First-principles data

According to HSE06+D3, POI$_3$ (space group Pmn2$_1$, No. 31) has a calculated minimum vertical band gap of 3.274 eV and a direction-averaged hole mass m$_h$ (harmonic mean) of 1.229 m_0.
According to DFT (PBEsol), Ba3ZnAlSn2 (space group Imm2) has an E$_{form}$ of -0.53 eV per atom.
According to r2SCAN meta-GGA, NiBiNO (space group P4/nmm, No. 129) has a length of lattice vector a of 3.767 Å, a lattice parameter c of 7.588 Å, a crystallographic density D$_x$ of 9.182 g cm⁻³, a mean NN distance of 2.130 Å, a shortest Bi nearest-neighbour distance of 2.301 Å and a largest Bi–ligand distance in the first coordination shell of 2.301 Å.
At the DFT (PBEsol) level, Pb$_2$HfTiO$_6$ (space group P4/mmm, No. 123) shows an E$_{form}$ of -2.50 eV per atom.
According to DFT (PBEsol), RbKNaBi (space group P6$_3$mc, No. 186) (remark: without LO-TO splitting) has a highest phonon wavenumber at q = 0 (without LO–TO splitting) of 140 cm^-1.
According to r2SCAN meta-GGA, NaAuTe2 (space group C2/m) (+2% biaxial strain in the (001) plane) has a mean atomic volume of 32.3 Å^3/atom.
According to DFT (PBEsol), Mg$_2$AsN$_3$ (space group Cmce, No. 64) has an electron band mass of 0.24 m_0.
At the PET-MAD-S 1.6 (machine-learned potential) level, CdPt$_4$PdSb (space group P4/mmm, No. 123) shows an E$_{form}$ of -0.34 eV per atom.
According to PET-OMAD-S+D3(BJ) (machine-learned potential), Y$_2$CBrCl (space group Cm, No. 8) (Cm ordered phase) has a bulk modulus K of 47 GPa.
At the DFT (PBEsol) level, Ru$_4$Rh$_3$Co (space group Pm, No. 6) (under biaxial strain of -0.8% in the (001) plane) shows a length of lattice vector a of 4.593 Å, a unit-cell edge length b of 2.651 Å, a lattice parameter c of 8.495 Å, a crystallographic density D$_x$ of 12.39 g cm⁻³, a mean NN distance of 2.595 Å and a shortest Co nearest-neighbour distance of 2.569 Å.
At the mBEEF level, VFe$_5$S$_8$ (space group Pm, No. 6) (under 5 GPa pressure) shows a calculated E$_{gap}$ of 0.00 eV.
According to r2SCAN meta-GGA, Ni$_2$CuSn (space group Fm-3m, No. 225) (under +3% shear between [110] and [001]) has a near-Fermi-level density of states (DOS, window half-width ≈ 0.2 eV) of 0.519 states/eV per atom, a mean Fermi speed of 6.435 10⁵ m/s, a strain energy of 3.519 meV per atom and a shear stress component of 2.936 GPa.
According to r2SCAN+rVV10, InGa$_3$P$_4$ (space group P3m1, No. 156) (under biaxial strain of -1% in the (10-10) plane) has an electron band mass of 0.19 m_0.
According to TASK, SrCdSCl$_2$ (space group P2/m, No. 10) has an electron band mass of 0.43 m_0.
At the r2SCAN meta-GGA level, L12 TiPd3 (space group Pm-3m) (-2.4% biaxial strain in the (111) plane) (remark: doubtful: the average over energy may be far from the value at the Fermi level itself, and can even change the other way) shows a near-Fermi-level density of states (DOS, window half-width ≈ 0.2 eV) of 0.483 states/eV per atom and a mean Fermi speed of 2.359 10⁵ m/s.
At the HSE06 hybrid DFT level, Sr$_3$RhC$_3$P$_2$N (space group Pm, No. 6) shows an E$_{form}$ of -0.34 eV per atom.
According to PET-MAD-S 1.6 (machine-learned potential), chalcopyrite CdGeAs$_2$ has a single-crystal elastic constant C44 of 38.99 GPa, a Poisson's ratio (Voigt–Reuss–Hill average) of 0.292, a v$_L$ (polycrystal) of 4.284 km/s, a transverse sound velocity v$_t$ of the polycrystalline aggregate of 2.321 km/s and a Debye temperature derived from elastic moduli of 262.8 K. Experiment gives it a C44 of 43.2 GPa (single crystal), a Poisson's ratio of 0.32, a longitudinal speed of sound of 3.78 km/s and a Debye temperature of 253 K (single crystal).
At the r2SCAN+rVV10 level, Hf$_2$FePtSb$_2$ (space group I-42d, No. 122) (under biaxial strain of +2.4% in the (001) plane) shows an electron band mass of 2.95 m_0.
At the DFT-LDA level, ZrS2 (space group P63mc) (+1% biaxial strain in the (0001) plane, other dimensions held) shows a calculated minimum vertical band gap of 1.522 eV.
At the r2SCAN+D4 level, Xe (space group P6$_3$/mmc, No. 194) shows a ΔE vs. FCC of 0.00 meV per atom.
At the PBEsol+DMFT level, Ru5Ir2Ni (space group R-3m) shows a maximum long-time d-shell magnetic moment in the paramagnetic phase of 0.279 μ_B, a largest instantaneous d-electron local moment of 1.606 μ_B and an effective mass enhancement of 1.281.
At the SCAN+rVV10 level, ScBiS$_3$ (space group R3c, No. 161) (under biaxial strain of +1% in the (0001) plane) shows a calculated minimum vertical band gap of 1.931 eV.
According to r2SCAN meta-GGA, Ba$_2$CuOsO$_6$ (space group I4/m, No. 87) has a near-Fermi-level density of states (DOS, window half-width ≈ 0.2 eV) of 0.687 states/eV per atom, an electron spin polarization in an energy window around E$_F$ of 68.18 % and a maximum spin magnetic moment on a single atom of 0.984 μ_B.
At the r2SCAN+D3(BJ) level, NaGaSe$_2$ (space group Ibam, No. 72) shows a crystallographic density D$_x$ of 4.652 g cm⁻³, a mean NN distance of 2.613 Å, a length of lattice vector a of 7.506 Å, a unit-cell edge length b of 7.512 Å, a lattice parameter c of 6.347 Å and a Na-site bond length averaged over the 8 nearest neighbours of 3.193 Å.
According to DFT-LDA, NaHgS (space group C2/m) (on the lattice of NaHgSe) has a calculated E$_{gap}$ of 1.60 eV.
According to MACE-MPA-0 (machine-learned potential), Sc$_2$AlN$_3$ (space group Cm, No. 8) has a lowest zone-center optical phonon frequency (negative if imaginary) of 132.0 cm^-1.
At the PET-OMAD-S (machine-learned potential) level, AuZn$_3$ (space group Pmm2, No. 25) (in the AuAg$_3$ lattice) shows a bulk modulus K of 51 GPa.
According to PBEsol+DMFT, Y2MnZrS6 (space group R3) (+0.8% biaxial strain in the (10-10) plane) has a maximum long-time d-shell magnetic moment in the paramagnetic phase of 4.763 μ_B and a largest instantaneous d-electron local moment of 4.789 μ_B.
According to BEEF-vdW, Ga$_4$Sb$_3$PS$_4$ (space group Cm, No. 8) has a calculated minimum vertical band gap of 0.665 eV.
According to vdW-DF3-opt1, TaNbTe (space group P4mm) has a mean atomic volume of 21.4 Å^3/atom.
At the DFT (PBEsol) level, MnFe2Al (space group F-43m) (remark: not the ground state) shows a bulk modulus K of 135 GPa.
At the EAM (force field) level, TaW$_5$Mo$_4$ (space group P4/mmm, No. 123) (+3% biaxial strain parallel to (001), zero out-of-plane strain) shows a strain energy of 56.92 meV per atom and a direction-averaged in-plane stress σ$_{ip}$ (positive for tension) of 17.86 GPa.